Simulation summary

Q: What does r²SCAN+rVV10 give for high-temperature hexagonal barium aluminate (remark: doubtful: it includes the strain energy of another functional's geometry)?
A: The formation energy is -3.36 eV per atom.
Experiment gives BaAl2O4 (hexagonal, P63) a formation enthalpy of -2324.2 kJ/mol (298 K).